ordered TiRhSb0.5As0.5 (P-4m2)
functional: GGA-PBEsol
computed direct gap Eg,dir: 0.756 eV

CsAcTeSe (R3m), -1% uniaxial strain along [11-20]
functional: GGA-PBEsol
softest optical mode frequency at q = 0 (negative if unstable): 46.97 cm-1
ε∞ (isotropic average): 5.564
mean long-wavelength refractive index: 2.359

hexagonal vanadium diboride, +3% shear deformation between [0001] and [1-100]
functional: r²SCAN
remark: without LO-TO splitting
ω_max(Γ): 937 cm-1

Mo2IrRh (P4/mmm)
functional: HSE06
remark: without LO-TO splitting
ω_max(Γ): 213 cm-1

FrBaF3 (Pm-3m)
functional: GGA-PBEsol
maximum phonon frequency at Γ (simulation cell): 422.4 cm-1

arsenopyrite-type FeAsTe, uniaxial strain ∥ [010]: -1%
functional: HSE06
atomic volume: 17.5 Å^3/atom

NaAl2S3I (Cm)
functional: LDA
me*: 0.33 mₑ

LaAuTe (P4/nmm)
functional: r²SCAN
softest optical mode frequency at q = 0 (negative if unstable): 30.28 cm-1

V2Ga3 (C2/m), keeping the V2Al3 lattice
functional: GGA-PBEsol
computed bandgap energy: 0.00 eV

In2Ga3As4Sb (R3m)
functional: GGA-PBEsol
remark: without LO-TO splitting
ω_max(Γ): 251 cm-1

InGa5BAs7 (R3m), uniaxial strain ∥ [0001]: -1.5%
functional: HSE06
computed direct gap Eg,dir: 0.155 eV
total energy per atom referenced to zero strain: 2.534 meV atom⁻¹
axial stress under uniaxial loading (tensile positive): -2.377 GPa

MgAgZn2 (P4/mmm)
functional: HSE06
computed bandgap energy: 0.00 eV

ordered PbS0.75Se0.25 (I4/mmm)
functional: TASK
harmonic mean of the directional hole effective masses: 0.164 mₑ

ordered RbNaSe0.5Te0.5 (P4mm)
functional: GGA-PBEsol
C33: 29.70 GPa
C44: 9.14 GPa
Poisson's ratio from the Hill-averaged bulk and shear moduli: 0.275
polycrystalline longitudinal sound velocity: 3.043 km/s
polycrystalline shear wave velocity: 1.695 km/s
Debye temperature ΘD from the average sound velocity: 174.8 K

wurtz-stannite ZnAg2SiS4
functional: r²SCAN
ε(0): 8.5

Hf2VMo2 (R-3m), +3.6% [11-20] uniaxial strain, lateral dimensions fixed
functional: PET-OMAD-S (machine-learned potential)
softest optical mode frequency at q = 0 (negative if unstable): 118.7 cm-1

cubic strontium titanate (Pm-3m), +2.25% shear deformation between [110] and [001]
functional: r²SCAN
average nearest-neighbor distance: 2.111 Å
d_min(Ti–first shell): 1.954 Å
maximum distance from Ti to its first-shell neighbors: 1.954 Å

CaLaRu2Sn2 (P4mm), biaxially strained by +4.5% in the (001) plane
functional: r²SCAN
softest optical mode frequency at q = 0 (negative if unstable): 68.67 cm-1

ordered WIn0.5Ga0.5O4 (Imm2)
functional: r²SCAN
ρ_calc: 8.313 g/cm3
average nearest-neighbor distance: 1.960 Å
length of lattice vector a: 6.591 Å
unit cell dimension b: 6.593 Å
c-axis length: 6.253 Å
average nearest-neighbor distance at the 6-coordinate W site: 1.970 Å

Cs2ScInI4Br2 (P-1)
functional: SevenNet-l3i5 (machine-learned potential)
E_f: -1.47 eV per atom

Ta3MoN2 (P3m1)
functional: optPBE-vdW
mean density of states in a window of roughly ±0.2 eV centred on EF: 0.531 states/eV per atom

NbNi2Mg (P4/mmm), on the lattice of NbNi2In
functional: vdW-DF-cx
mean density of states in a window of roughly ±0.2 eV centred on EF: 0.671 states/eV per atom
mean carrier speed at the Fermi energy: 3.335 10⁵ m/s

CdIn4Bi4S (R3m)
functional: PET-OMAD-S (machine-learned potential)
C44: 11.96 GPa
Poisson's ratio from the Hill-averaged bulk and shear moduli: 0.339
polycrystalline longitudinal sound velocity: 2.826 km/s
polycrystalline shear wave velocity: 1.395 km/s
Debye temperature ΘD from the average sound velocity: 142.1 K

V3Pd2 (I4/mmm)
functional: HSE06
computed bandgap energy: 0.00 eV

Th2NAsO (P3m1), biaxially strained by +1% in the (0001) plane
functional: GGA-PBEsol
atomic volume: 19.6 Å^3/atom

InSnSb2 (Cmmm), keeping the AuSnSb2 lattice
functional: LDA
remark: without LO-TO splitting
ω_max(Γ): 159 cm-1

InGa7Se6S2 (P3m1), at 1.5 GPa
functional: DD-r2SCANH
computed bandgap energy: 2.03 eV

BaPtInSn2 (Imm2), biaxially strained by -1.6% in the (001) plane
functional: GGA-PBEsol
remark: without LO-TO splitting
ω_max(Γ): 182 cm-1

Mg4VPAs6 (Cm)
functional: r²SCAN
remark: without LO-TO splitting
ω_max(Γ): 389 cm-1

AgHg2AlTe4 (I-42m), at 3 GPa
functional: r2SCAN0
computed direct gap Eg,dir: 2.001 eV

CdHgZn4Se2Te4 (C2)
functional: TASK
harmonic mean of the directional hole effective masses: 0.268 mₑ

Mg2BeHgZn2S6 (C2)
functional: GGA-PBEsol
me*: 0.21 mₑ